Computed values

the reaction Ru(acac)2* + H* → Ru(acac)* + Hacac* on Al/Ru-terminated RuAl(110), Hacac: acetylacetone (enol), acac: acetylacetonate / rev-vdW-DF2 (remark: the saddle is only one stage's, and another may be higher; DFT didn't follow the whole path) / Ru-O separation at the saddle point for the dissociating bond 2.44 Å / TS O···H distance (bond formation) 1.00 Å / rigid-slab imaginary frequency at the first-order saddle point, given as a positive number 87 cm-1 / net atomic Bader charges summed over the adsorbate in the transition state -1.93 e / ΔZPE‡ (forward) 0.04 eV